compound & system & method & H-Cl bond distance (bond that forms during the reaction) [Å] & H-Cl Mayer bond order (bond formed by the reaction) \\
\hline
the reactant complex of the gas-phase silylation ReCl5 + SiHCl3 → Re(SiCl3)Cl4 + HCl & triplet & ωB97X-D3(BJ) & 3.06 & 0.00 \\
pre-reactive complex for the protonolysis reaction MoO(CH$_{3}$O)Cl$_{3}$ + CH$_{3}$OH → MoO(CH$_{3}$O)$_{2}$Cl$_{2}$ + HCl in the gas phase & singlet & ωB97X-D3(BJ) & 2.49 & 0.03 \\
product complex for the gas-phase protonolysis reaction NbH$_{3}$Cl$_{2}$ + H$_{2}$ → NbH$_{4}$Cl + HCl & singlet & ωB97X-D3(BJ) & 1.29 & 0.94 \\